low-density non-crystalline InGaZnO4 (mass density 4.75 g/cm³), Ga atom (bonded to 4 O; 2.39 Å from the defect) at interstitial H (charge -1; as a hydroxyl; nearest metals Ga at 2.4 Å, In at 2.5 Å, In at 2.6 Å, In at 2.8 Å and Ga at 3.0 Å) by LAK on r²SCAN geometries (remark: such values missed their lab check; a learned potential made the glass; it may ionize in a larger cell; metals trap two of the electrons, and in HSE06 such forms are almost never as stable as charge +1; the sign means little, as η is near 1) => C_Q(⁷¹Ga) -12.1 MHz